## cubic spinel indium zinc sulfide
GW (G0W0@r2SCAN) results
computed band gap: 2.57 eV
observed: band gap 2.4 eV (spinel, 80 K, photoluminescence and resonant Raman)

## denningite-type MnTe2O5
r2SCAN+U results
computed band gap: 2.30 eV

## Ba3CaSi2 (space group Ibam, orthorhombic)
GW (G0W0@HSE06) results
computed band gap: 0.46 eV

## KSmSe4 (space group P4/nbm, tetragonal)
r2SCAN+rVV10 results
remark: 4f levels left out
computed band gap: 0.79 eV

## SrHfIr2Al (space group I-4m2)
r²SCAN results
computed band gap: 0.00 eV

## C5H6Br2S5 (space group P-1, triclinic)
HSE06 results
computed band gap: 2.31 eV

## BaCa2ZnSe4 (space group Cmcm)
r2SCAN+rVV10 results
computed band gap: 2.11 eV

## Nd(HSeO3)(SeO3)·2H2O (space group P212121, orthorhombic)
HSE06 results
remark: 4f levels left out
computed band gap: 6.04 eV

## SrEu2NpO6 (space group C2/m, monoclinic)
HSE06 results
computed band gap: 0.13 eV

## Fr3Na(O2)4 (space group I-42m, tetragonal)
HSE06 results
computed band gap: 2.51 eV

## C10H14N2O4S (space group P-1, triclinic)
HSE06 results
computed band gap: 4.12 eV

## Cm2CBr2 (space group P-3m1, trigonal)
r2SCAN+rVV10 results
computed band gap: 0.00 eV

## VCr5Ge2 (space group P-4m2, tetragonal)
r²SCAN results
computed band gap: 0.00 eV

## C10H16Ag2I4N4 (space group P-1, triclinic)
HSE06 results
computed band gap: 3.79 eV

## K2MnU2Te6 (space group C2/m)
HSE06 results
computed band gap: 1.51 eV

## CsAg2OsBr8 (space group P-1, triclinic)
HSE06 results
computed band gap: 0.00 eV

## Na2AgAlP2 (space group Ibam, orthorhombic)
HSE06 results
computed band gap: 1.77 eV

## BaIrPdIn2 (space group P4/nmm, tetragonal)
r²SCAN results
computed band gap: 0.00 eV

## EuLuCuTe3 (space group Cmcm)
r2SCAN+rVV10 results
computed band gap: 0.18 eV

## RhSbF6 (space group Fm-3m, cubic)
HSE06 results
computed band gap: 2.97 eV

## CaYAl3O7 (space group P21, monoclinic)
r²SCAN results
computed band gap: 4.96 eV

## AgCrBr4 (space group P2/m, monoclinic)
r2SCAN+U+rVV10 results
computed band gap: 0.70 eV

## NiSO4 (nickel sulphate) (space group Cmcm, orthorhombic)
GW (G0W0@r2SCAN) results
computed band gap: 5.98 eV

## ZrNb2Al5 (space group I4/mmm, tetragonal)
r²SCAN results
computed band gap: 0.00 eV

## C7H5NO5 (space group P-1, triclinic)
HSE06 results
computed band gap: 3.47 eV

## SrGeIrO6 (space group P-31c, trigonal)
r²SCAN results
computed band gap: 0.53 eV

## C7H5FO2 (space group P21/c)
HSE06 results
computed band gap: 4.34 eV

## Cs4Pa3Ge4O17 (space group C2/m, monoclinic)
HSE06 results
computed band gap: 0.18 eV

## NaMg2(SO3)2(OH)·H2O (space group P-1, triclinic)
HSE06 results
computed band gap: 6.48 eV

## CoNbTe2 (space group P21/c, monoclinic)
r2SCAN+rVV10 results
computed band gap: 0.00 eV

## Tb4Ni10Ga21 (space group C2/m)
r²SCAN results
remark: 4f levels left out
computed band gap: 0.00 eV

## Tl4Cd3F10 (space group I4/mmm, tetragonal)
r²SCAN results
computed band gap: 4.16 eV